- Ag1 Hf2 Zn2 [P4/mbm, No. 127], N_i× center, 30-atom cell, from the pure elements: HSE06 (remark: doubtful: it includes the strain energy of another functional's geometry) defect formation energy -1.70 eV
- Al2 Pt1 Sr1 [R-3m, No. 166], V_Sr× center, 32-atom cell, from the pure elements: HSE06 (remark: doubtful: it includes the strain energy of another functional's geometry) defect formation energy 1.74 eV